Simulation summary

BiCu (space group No. 51), sheet, thickness 1 layer by LDA -> E<sub>vac</sub> − E<sub>F</sub> 4.16 eV
AlB2-type scandium diboride (space group No. 191), Ca<sub>Sc</sub> defect, 1/8 substitution by PBEsol -> substitution energy E<sub>sub</sub> 2.79 eV